DFT results

TASK run on N vacancy near the interface of Si3N4 on the polar faces of Al0.25Ga0.75N, interface 2: N-polar Al0.25Ga0.75N(000-1) against Si3N4, site 3.3 Å into Al0.25Ga0.75N with 1 Al and 3 Ga neighbours (remark: one site in one model; the same calculation in HSE06 missed its lab check) finished: Et − Ev (+1/-1), Al0.25Ga0.75N = 2.64 eV
PBEsol on rescaled r2SCAN geometries run on additional O atom in a-Ru50Ta50, in one simulation cell, at the highest saddle point of the most favorable long-range diffusion path, 2.00, 2.00 and 2.02 Å from neighboring Ta atoms, excluding zero-point energy (remark: not checked against measurements; for H in metallic glasses such barriers are mostly above the measured ones; a learned potential made the glass) finished: energy barrier to permeation per permeating atom measured from gas-phase O2 (S = 1) = -1.93 eV, energy barrier to diffusion E_diff = 1.38 eV
r2SCAN run on wurtzite polymorph of Al0.75Sc0.25N with P substituting for 4.17 of every 100 anions, stress-free, Al36Sc12P2N46 SQS supercell, one configuration (remark: the same calculation in r2SCAN+rVV10 missed its lab check) finished: square of the thickness-mode electromechanical coupling factor kt = 11.7 %
ωB97X-D3(BJ) run on gas-phase insertion Al(CH3CH(CH3)O)(CH3)2 + SiCl2 → Al(CH3CH(CH3)O)(SiCl2CH3)(CH3) finished: ΔS_rxn at 298 K and 1 bar = -189.0 J/(mol K), ZPE contribution to the enthalpy of reaction = 9.8 kJ/mol
a collision-limit estimate on PBE0-D3(BJ) run on the gas-phase reaction SbH2(OMe) → SbH2 + OMe (remark: not checked against measurements) finished: log10 of an upper bound on the high-pressure rate constant in s⁻¹ at 200 °C = -9.6, log10 of an upper bound on the high-pressure rate constant in s⁻¹ at 300 °C = -4.8, log10 of an upper bound on the high-pressure rate constant in s⁻¹ at 400 °C = -1.4
r2SCAN + transition-state theory run on O vacancy in a-InGaZnO4 (quench rate 270 K/ps), model 4 (168 atoms/cell) (remark: a learned potential made the glass; not checked against measurements; corrected for the glass's own relaxation) finished: log D (base 10, D in cm²/s) for the +2 charge state at 100 °C = -25.7, log D (base 10, D in cm²/s) for the +2 charge state at 200 °C = -20.5, log D (base 10, D in cm²/s) for the +2 charge state at 300 °C = -17.2, log D (base 10, D in cm²/s) for the +2 charge state at 400 °C = -14.8
ωB97M-V/SMD//B3LYP-D4 run on H2O2-mediated cleavage of the Hf–N bond in aqueous solution (O–O bond preserved, oxidised hafnium nitride surface modelled as a Hf(OH)3-NH2 cluster), with 3 extra explicit water molecules and 1 M etchant, route where the new group first attaches to the metal (remark: this method missed its lab check; includes the metal's uptake of water; the metal may hold too few waters) finished: G(reactant complex) − G(separated reactants) at 25 °C = -133.8 kJ/mol, relative Gibbs energy of TS1 (Hf-O formation, 25 °C, separated reactants taken as zero) = -95.4 kJ/mol, relative free energy ΔG of IM1 at 25 °C (bond still intact, new ligand other than water at the metal centre, separated reactants taken as zero) = -118.2 kJ/mol, free energy at 25 °C of the second activated complex (2 hydrogen transfers) relative to the sum of the individual reactant free energies = -93.4 kJ/mol, free energy of intermediate 2, with the bond unbroken and a new non-aqua ligand on the metal centre, relative to the isolated reactants at 25 °C = -136.0 kJ/mol, TS3 free energy relative to infinitely separated reactants (Hf–O bond-forming step with 2 H transfers, T = 25 °C) = -115.9 kJ/mol
r2SCAN + Boltzmann transport with a constant mean free path run on monoclinic Ni13In9 (C2/m), r2SCAN-optimized geometry with lattice parameters b < c < a (remark: this method missed its lab check; the bands' parts of the mean Hall coefficient nearly cancel, so unequal scattering could change even its sign) finished: direction-averaged ordinary low-field Hall coefficient RH at 295 K (negative for electrons) = -1.07 ×10⁻¹⁰ m³/C
PBEsol ΔSCF on r2SCAN geometries run on α-quartz SiO2 (P3221), C on Si's site next to Sn on Si's site, charge 0, atom: O with 1 C at 1.39 Å and 1 Sn at 1.95 Å, 1.4 Å from the defect (remark: such values missed their lab check) finished: O 1s core-electron binding energy shift (ΔCEBE) relative to the pristine lattice = 0.01 eV
r2SCAN+rVV10//rev-vdW-DF2 run on H–I bond scission of HI* to H* + I* over Mo(111) (remark: the same calculation in rev-vdW-DF2 missed its lab check) finished: activation barrier relative to the adsorbed reactant = 0.13 eV, Ea,app (from the gas-phase reactant) = -0.79 eV
RPBE//rev-vdW-DF2 run on Ti(N(CH3)2)2Cl adsorbed on Si-terminated C54-TiSi2(111) (remark: the same calculation in rev-vdW-DF2 missed its lab check; some starts fell apart, so it may be short-lived) finished: reaction energy of formation from solid titanium and the gases CH4, NH3, HCl and H2 = 2.18 eV
HSE06 ΔSCF on r2SCAN geometries run on amorphous form of In2O3, In atom (with a share of the trapped electrons; neighbours O at 2.10, 2.16 and 2.19 Å; nearest metal In at 2.85 Å; 3.41 Å from the defect) at interstitial H (charge -1; as a hydroxyl; nearest metals In at 2.7 Å, In at 2.8 Å, In at 2.9 Å, In at 3.0 Å and In at 3.1 Å) (remark: not checked against measurements; a learned potential made the glass; it may ionize in a larger cell; metals trap two of the electrons, and in HSE06 such forms are almost never as stable as charge +1; without the cell's charged background, about 0.2 eV higher per unit of positive charge) finished: In 3d BE shift vs. mean In BE of the defect-free film = -0.25 eV
r2SCAN+rVV10 run on HI on 1 ML fcc-site H preadsorbed on Ru(0001), intact molecule, surface coverage 0.99 nm^-2 finished: d_min(I_ads···Ru_surf), nonbonded = 4.12 Å, largest change in I-H bond length on adsorption = 0.008 Å
r2SCAN-D4//ωB97X-D3(BJ) run on gas-phase dissociation Si(allyl)H3 → Si(allyl)H2 + H (remark: not checked against measurements) finished: BDE(0 K) = 3.70 eV
optB88-vdW on rev-vdW-DF2 geometries run on bare α-Al2O3(0001), ordered monolayer of the thiol C12H26S (R-SH → RS* + H*, R = dodecyl, H* on a surface anion), 3.41 molecules per nm², 2 per cell (remark: this kind of calculation missed its lab check; such changes were mostly too negative) finished: Φ_coated − Φ_uncoated (step in E_vac at zero band bending) = 1.01 eV
optB88-vdW//rev-vdW-DF2 run on adlayer of (CH3)3CN on the Si termination of Mo5Si3(110), slab cell with a surface area of 1.68 nm² (remark: not checked against measurements) finished: mean formation energy per adsorbate at 4.2 per nm², referenced to CH4(g), NH3(g) and H2(g) = 2.05 eV